DFT results

Crystal & Space group & Case & Theory & Remark & Result \\
\hline
gas-phase reaction TaF4(OiPr) → TaF4 + OiPr & - & - & ωB97M(2)//PBE0-D3(BJ) & not checked against measurements & bond dissociation enthalpy at 298 K 460.0 kJ/mol \\
amorphous indium gallium zinc oxide with an atomic ratio of In:Ga:Zn = 4:2:3 & - & O atom (bonded to 2 In and 1 Ga; 1.86 Å from the defect) at interstitial H (charge -1; as a hydroxyl; nearest metals In at 2.4 Å, In at 2.5 Å, Ga at 2.9 Å, Ga at 2.9 Å and In at 3.1 Å) & r²SCAN & such values missed their lab check; a learned potential made the glass; it may ionize in a larger cell; metals trap two of the electrons, and in HSE06 such forms are almost never as stable as charge +1; includes a lasting rearrangement of the glass & quadrupole coupling C_Q of ¹⁷O 3.55 MHz; field-gradient asymmetry η 0.65 \\
HCHO adsorbed on Ir(111) precovered with 1.9 (MeCp) per nm² & - & 1.61 nm² cell & optB88-vdW//rev-vdW-DF2 & the same calculation in rev-vdW-DF2 missed its lab check on clean surfaces & adsorption energy (negative if bound) -0.99 eV \\
the reaction Al(CH3CH(CH2)CH3)3* → Al(CH3CH(CH2)CH3)2* + CH3CH(CH2)CH3* on Al-terminated θ-CuAl2(001) precovered with 1.6 acac per nm² & - & 1.83 nm² cell, acac: acetylacetonate & optB88-vdW//rev-vdW-DF2 & the same calculation in rev-vdW-DF2 missed its lab check on clean surfaces' barriers; only an estimate, as no saddle converged & activation barrier from the adsorbed reactant 0.34 eV; energy of the transition state relative to the gas-phase reactant -0.86 eV \\
AlH3(NMe3) adsorbed on bare Cu(111) & - & not dissociated, surface concentration 1.14E14 cm-2 & r2SCAN+rVV10 & this method missed its lab check; at best metastable, as a reacted form is lower in r2SCAN+rVV10 & adsorption energy (negative if bound) -1.93 eV \\
reaction Si2H6* + I* → SiH3SiH2* + HI* on Si-terminated TaSi2(10-12) precovered with 6.5 I per nm² & - & surface cell area 1.53 nm² & harmonic transition-state theory on RPBE//rev-vdW-DF2 & the surface itself rearranges; an adsorbed state may be short-lived; the barrier may be too high, as the path starts above the reactants' lowest state; the layer rearranges into a higher form than its reference, and a lower one may exist; the search may have missed a lower arrangement of the layer; only an estimate, as no saddle converged & log10 of the forward rate constant in s⁻¹ (200 °C, per site at unit coverages) -24.8; log10 of the forward rate constant in s⁻¹ (300 °C, per site at unit coverages) -18.8; log10 of the forward rate constant in s⁻¹ (400 °C, per site at unit coverages) -14.5; log10 of the backward rate constant in s⁻¹ (300 °C, per site at unit coverages) -10.8 \\
α-AlF3(01-12) with one added AlF3 unit & - & reaction Al* + 3 F* → AlF3(g) at the added Al atom (originally bonded to 5 F), 1.92 nm² cell & rev-vdW-DF2//r2SCAN+rVV10 & not checked against measurements & desorption energy of the etch product 2.85 eV \\
GaN & P6$_3$mc, hexagonal & As_Ga at the (0001) extrinsic stacking fault, charge state 0 & r²SCAN & not checked against measurements; a lower structure may be missing & segregation energy (on the site nearest the fault plane, negative if bound) 0.095 eV; segregation energy (on the lowest site near the fault, negative if bound) -0.082 eV; change in the fault energy per 1% of sites (estimated for a dilute random solution) 0.7 mJ/m² \\
the reaction Al(C2H5)2(Cp)* → Al(C2H5)2* + (Cp)* on Al-terminated Al3Ta(110) & - & - & rev-vdW-DF2 & this method puts whole depositions too far uphill & reaction energy (each species adsorbed separately) -0.71 eV \\
amorphous indium gallium zinc oxide with an atomic ratio of In:Ga:Zn = 2:1:1 & - & O atom (bonded to 2 In and 1 Ga; 3.14 Å from the defect) at an O vacancy holding one H (charge -1; as H on metal; the missing O was bonded to 2 Ga and 1 Zn; nearest metals Ga at 1.7 Å, Ga at 1.9 Å, Zn at 2.4 Å, Ga at 2.6 Å and Ga at 3.7 Å) & HSE06 on r2SCAN geometries & such values missed their lab check; a learned potential made the glass; the structure isn't a minimum in HSE06; metals trap two of the electrons, and in HSE06 such forms are almost never as stable as charge +1 & quadrupole coupling C_Q of ¹⁷O 4.89 MHz \\
isolated Ag atom on substrate-free 1H-MoS$_2$ single layer with two side-by-side through-thickness S divacancies & - & - & RPBE on r2SCAN+rVV10 geometries & the same calculation in r2SCAN+rVV10 missed its lab check & energy relative to the free atom (at the transition state for passing through) 1.62 eV; energy relative to an adatom on the pristine sheet (at the transition state for passing through) 1.77 eV \\
bare 2×2-reconstructed Si(111) containing adatoms and rest atoms, following hydrogen adsorption to 10.4 × 10¹⁴ cm⁻² & - & removal of one surface atom as SiH4(g), 1.53 nm² surface cell & r2SCAN+rVV10 & not checked against measurements; a rebuilt layer, which a real surface needn't reach; an upper bound & removal energy (at the easiest site found, with any ligands taken from the surface) 2.52 eV \\
α-cristobalite SiO$_2$(101) surface with 4.9 single silanol groups per nm² & - & N atom (in C6H17N3Sn; bonded to 2 C and Sn; accepting an H bond from O; one of 3 alike) of the adsorbed product of the step O-Sn(NMe2)3* + H → O-Sn(NMe2)2(NMeCH2)* + H2 (earlier: Sn(NMe2)4 binds at O-H and loses NMe2 as HNMe2), adsorbed at an areal density of 0.61/nm² & PBEsol ΔSCF on r2SCAN+rVV10 geometries & its lab check passed, but had no case like this; the product may have lower forms; less sure, as electrons probably drifted into a level that the hole pulls down & core-level N 1s binding energy (from the vacuum level of the adsorbate-free surface, calibrated to one measured line) 404.46 eV \\
TiO$_2$(101) (anatase, clean surface) & - & surface Ti atom (bonded to 5 O, and to Cl of the adsorbate; 0.7 Å below the adsorbate-free surface's top heavy atom; one of 3 alike) beside the adsorbed product of the step MoO2Cl* → MoO2* + Cl* (earlier: MoO2Cl2 dissociates at its bond to Cl), adsorbed at an areal density of 0.86/nm² & PBEsol ΔSCF on r2SCAN+rVV10 geometries & its lab check passed, but had no case like this; its calibration, in a metal, may not carry over; the product may have lower forms; less sure for a transition metal in a compound & core-level Ti 2p3/2 binding energy (from the vacuum level of the adsorbate-free surface, calibrated to one measured line) 463.05 eV \\
TS2 for Ge–Si bond cleavage in Ge(SiH$_3$)(OH)$_2$-SiH$_3$ (SiGe cluster model) by aqueous HF$_2$⁻ & - & 4 further explicit waters, etchant at 1 mol/L, direct path with no adduct; at this point: 2 H transfers & B3LYP-D4/C-PCM & - & Ge-Si distance (bond to the leaving group) 4.097 Å; magnitude of the imaginary frequency 894 cm-1 \\
clean TiN (100) facet & - & reaction phenol → OPh* + H* (by O-H scission, with the H going to the surface's N), surface cell area 1.16 nm², p = 10 Pa & transition-state theory on optB88-vdW//r2SCAN+rVV10 & r2SCAN+rVV10 missed its lab check on sticking probabilities; the product can fall back, so it assumes a further step that takes 1 s & log10 of the net rate per site in s⁻¹, ignoring competing reactions (150 °C) 1.4; log10 of the net rate per site in s⁻¹, ignoring competing reactions (250 °C) -1.4; log10 of the net rate per site in s⁻¹, ignoring competing reactions (350 °C) -3.4; log10 of the net rate per site in s⁻¹, ignoring competing reactions (450 °C) -4.8 \\
hydroxylated monoclinic HfO$_2$($\bar{1}$11) surface (2.3 terminal OH/nm², 2.3 bridging OH/nm²) & - & C atom (in C9H24HfN3; bonded to 3 H and N; one of 3 alike) of the adsorbed product of the step O-H* + Hf(NEtMe)4 → O-Hf(NEtMe)3* + HNEtMe, adsorbed at an areal density of 0.76/nm² & r2SCAN on r2SCAN+rVV10 geometries & the product may have lower forms & Bader charge of C (ground state) 0.38 e; Bader charge of C (with the core hole, counting its charge) -0.74 e; adsorbate's gain of Bader electrons with the core hole (which overstates the charge transfer) 0.17; range of the initial-state C 1s shifts over the like atoms (highest less lowest) 0.09 eV \\
atomic H on the hydroxylated ($\bar{1}$11) face of monoclinic ZrO$_2$, 4.5 bridging OH per nm² & - & areal density of adsorbates: 0.75 nm⁻² & RPBE-D3//r2SCAN+rVV10 & not checked against measurements; a bond of the surface opens & adsorption energy (negative if bound) -0.93 eV; adsorption energy (against half a free H2 molecule) 1.35 eV \\
*COOH → *CO$_2$ + *H over Mo(111) & - & - & harmonic transition-state theory on optB88-vdW//rev-vdW-DF2 & the same calculation in rev-vdW-DF2 missed its lab check on barriers & log10 of the forward rate constant in s⁻¹ (200 °C) 9.0; log10 of the forward rate constant in s⁻¹ (300 °C) 9.7; log10 of the forward rate constant in s⁻¹ (400 °C) 10.2; log10 of the backward rate constant in s⁻¹ (300 °C, per site at unit coverages) -0.9 \\
individual molybdenum adatom on a two-monolayer pseudomorphic platinum film on Ru(0001) & - & - & transition-state theory on RPBE with r2SCAN+rVV10's prefactor & not checked against measurements; the adatom is metastable, as it's lower once it enters or rearranges the surface; functionals disagree on its spin; the added element's arrangement is assumed & rate per path of hopping in the easiest direction (25 °C) 1.3e+10 s⁻¹; rate per path of hopping in the easiest direction (100 °C) 3.7e+10 s⁻¹ \\
hydrogenated amorphous silicon carbonitride (a-SiCN:H, 39 at.% H, Si$_{36}$N$_{22}$C$_{28}$H$_{54}$ cell) & - & reaction Si-N + CH3OH → Si-OCH3 + H-N of one molecule with one Si-N bond, single site selected for low TS energy: bond length 1.77 Å, attacked Si bound to 2 N and 2 C, leaving N bound to 1 H and 2 Si at 116° and 118° to the breaking bond & r2SCAN+rVV10 & this method missed its lab check on reaction energies; the glass is a bond-switching model; the attacked bond doesn't fully break & reaction energy (from the free gas and the empty glass, negative if favourable) -0.80 eV \\
an O vacancy near the interface of amorphous HfO2 on amorphous InGaZnO4 & - & 0.1 Å into the amorphous InGaZnO4 from interface 2, at a site bonded to 2 Hf + 1 In + 1 Zn, Fermi level at the VBM of amorphous InGaZnO4, against O2 molecules & HISS & one site in one model; not checked against measurements & formation energy (charge 0) 5.75 eV \\
*CH$_3$CH(CH$_3$)OH → *CH$_3$CH(CH$_2$)OH + *H over Co(0001) & - & - & rev-vdW-DF2 & - & C-H distance in the transition state (breaking bond) 1.54 Å; magnitude of the transition state's imaginary frequency (rigid slab) 923 cm-1; net Bader charge on the adsorbate in the transition state -0.22 e; zero-point correction to the forward barrier -0.15 eV \\
third transition state in the aqueous cleavage of the V-O bond of VO(OH)2-OVO(OH)2 (a cluster model of V2O5) by F⁻ & - & 3 further explicit waters, etchant at 1 mol/L, a path on which the metal first binds the new group; at this point: V-O breaks & B3LYP-D4/C-PCM & - & V-O distance (bond to the leaving group) 2.950 Å; magnitude of the imaginary frequency 53 cm-1 \\
[Hg(C$_6$H$_5$N$_3$)(OH)(H$_2$O)]⁺ dissolved in water & - & T-shaped, singlet, ligand bound by 1 ring N, protonated at ring N; ligand, in any protonation state: benzotriazole & ωB97M-V/SMD//B3LYP-D4 with 12 explicit outer waters & - & total intrinsic atomic orbital charge on the outer waters 0.13 e \\
bare TiN(100) versus amorphous Si3N4 with 4.3 NH2 and 4.3 NH per nm² & - & initial uptake of RuO4 after the inhibitor acetylacetone (enol) (100 Pa; a layer with a one-molecule gap in each cell wherever it stays), precursor at 10 Pa & transition-state theory on optB88-vdW//r2SCAN+rVV10 (no better than guessing on published processes) & r2SCAN+rVV10 missed its lab check on sticking probabilities; first steps on ideal surfaces, not a film's selectivity; one patch of a glass that a learned potential made; the slab has a lower form; this approach missed its lab check on selectivity; uptake on TiN(100) is rough & log10 of the uptake rate on TiN(100) over that on Si3N4 (150 °C) 0.6 \\
gaseous HfF4(NMe3) & - & name: tetrafluoro(trimethylamine)hafnium & r2SCAN-D4//ωB97X-D3(BJ) & not checked against measurements; the ion is at best metastable; a dipole-bound anion wouldn't show in this basis & adiabatic electron affinity -0.37 eV \\
dissociative electron attachment to gas-phase SeBr(NH$_2$) yielding Br⁻ and Se(NH$_2$) & - & - & B2GP-PLYP-D3(BJ)//ωB97X-D3(BJ) & not checked against measurements & thermochemical threshold energy at 0 K -1.19 eV \\
the gas-phase ion-pair formation e⁻ + AlCl2(OCH2CF3) → AlCl(OCH2CF3)⁺ (rearranged) + Cl⁻ + e⁻ & - & - & ωB97M-V//ωB97X-D3(BJ) & not checked against measurements & thermochemical threshold energy at 0 K 8.13 eV \\
layer-ordered wurtzite AlN with Sc on 41.7% of cation sites, all in every second (0001) cation layer & - & variable-cell relaxation to zero stress, Al$_{28}$Sc$_{20}$N$_{48}$ supercell, single-domain state & r2SCAN+rVV10 & - & piezoelectric constant e33 1.97 C/m²; piezoelectric constant e31 -0.59 C/m²; piezoelectric constant e15 -0.30 C/m²; piezoelectric constant e31,f of a clamped film -1.80 C/m² \\
Al(CH$_3$CH(CH$_2$)CH$_3$)3(ad) + IrCl(CO)$_3$(ad) → Al(CH$_3$CH(CH$_2$)CH$_3$)3Cl(ad) + Ir(CO)$_3$(ad) on IrAl(110) (Al/Ir-terminated) & - & - & harmonic transition-state theory on RPBE//rev-vdW-DF2 & a bond is so stretched that an adsorbate may be little more than its pieces; only an estimate, as no saddle converged & log10 of the backward rate constant in s⁻¹ (300 °C, per site at unit coverages) 0.4 \\
gaseous Si(CH2tBu)(OMe)3 & - & - & PBE0-D3(BJ) & - & Si-C distance (centre to ligand) 1.860 Å; shortest Si-O distance (centre to ligand) 1.632 Å; longest Si-O distance (centre to ligand) 1.643 Å; intrinsic atomic orbital charge on the central Si 1.67 e; Bader charge on the central Si 3.16 e \\